compound	space group	system	method	result
Ni2AlSi	P6_3/mmc	pair: Al Si	PET-OMATPES, in a cluster expansion on structures that the potential relaxed and DFT didn't	disordering temperature from a cluster expansion fitted to a machine-learning potential 3023 K; proportion of antisites at 1000 K predicted by a cluster expansion of machine learning interatomic potential energies 0.6 %; ordering energy ΔE_ord (CE trained on ML potential energies) 86 meV per atom
Y3As2Te	P-3m1	pair: As Te	PET-MAD, in a cluster expansion on structures that the potential relaxed and DFT didn't	disordering temperature from a cluster expansion fitted to a machine-learning potential 510 K; onset temperature of the fully disordered phase (ML-potential cluster expansion) 520 K; proportion of antisites at 1000 K predicted by a cluster expansion of machine learning interatomic potential energies 66.7 %; ordering energy ΔE_ord (CE trained on ML potential energies) 20 meV per atom
Hf2CN	R-3m	pair: C N	PET-MAD, in a cluster expansion on structures that the potential relaxed and DFT didn't	disordering temperature from a cluster expansion fitted to a machine-learning potential 246 K; onset temperature of the fully disordered phase (ML-potential cluster expansion) 250 K; proportion of antisites at 1000 K predicted by a cluster expansion of machine learning interatomic potential energies 49.9 %; ordering energy ΔE_ord (CE trained on ML potential energies) 12 meV per atom
ScMg2NbC	P3m1	pair: Nb Sc	PET-MAD, in a cluster expansion on structures that the potential relaxed and DFT didn't	disordering temperature from a cluster expansion fitted to a machine-learning potential 755 K; onset temperature of the fully disordered phase (ML-potential cluster expansion) 800 K; proportion of antisites at 1000 K predicted by a cluster expansion of machine learning interatomic potential energies 50 %; ordering energy ΔE_ord (CE trained on ML potential energies) 21 meV per atom
YNi3Be2	P6/mmm	pair: Be Ni	PET-OMATPES, in a cluster expansion on structures that the potential relaxed and DFT didn't	disordering temperature from a cluster expansion fitted to a machine-learning potential 3500 K; proportion of antisites at 1000 K predicted by a cluster expansion of machine learning interatomic potential energies 0.2 %; ordering energy ΔE_ord (CE trained on ML potential energies) 168 meV per atom
LiBaPbSn	Cmcm	pair: Pb Sn	PET-MAD, in a cluster expansion on structures that the potential relaxed and DFT didn't	disordering temperature from a cluster expansion fitted to a machine-learning potential 290 K; onset temperature of the fully disordered phase (ML-potential cluster expansion) 2178 K; proportion of antisites at 1000 K predicted by a cluster expansion of machine learning interatomic potential energies 39.5 %; ordering energy ΔE_ord (CE trained on ML potential energies) 9 meV per atom
LiMgPd2	Fm-3m	pair: Li Mg	PET-MAD, in a cluster expansion on structures that the potential relaxed and DFT didn't	disordering temperature from a cluster expansion fitted to a machine-learning potential 450 K; onset temperature of the fully disordered phase (ML-potential cluster expansion) 490 K; proportion of antisites at 1000 K predicted by a cluster expansion of machine learning interatomic potential energies 50 %; ordering energy ΔE_ord (CE trained on ML potential energies) 13 meV per atom
Zr5InSb2	I4/mcm	pair: In Sb	PET-MAD, in a cluster expansion on structures that the potential relaxed and DFT didn't	disordering temperature from a cluster expansion fitted to a machine-learning potential 2176 K; proportion of antisites at 1000 K predicted by a cluster expansion of machine learning interatomic potential energies 7.2 %; ordering energy ΔE_ord (CE trained on ML potential energies) 46 meV per atom
Ni3Pd3Ge2As	P-62m	pair: Ni Pd	PET-OMATPES, in a cluster expansion on structures that the potential relaxed and DFT didn't	disordering temperature from a cluster expansion fitted to a machine-learning potential 1378 K; proportion of antisites at 1000 K predicted by a cluster expansion of machine learning interatomic potential energies 13.9 %; ordering energy ΔE_ord (CE trained on ML potential energies) 62 meV per atom